r²SCAN+rVV10 predicts that the Nb(100)/monolayer MoSe2 contact (remark: the sheet didn't stay whole) has a unrelaxed work of separation of 3.702 J/m², a spacing of 1.992 Å, a work function of the contact of 3.636 eV and a change of vacuum level on adding the sheet of 1.076 eV.
r²SCAN with HSE06 band edges gives largely disordered HfTl/a-HfO2, with 2 interfacial O atoms per nm² (remark: a learned potential made the glass; doubtful) a hole barrier of 4.321 eV.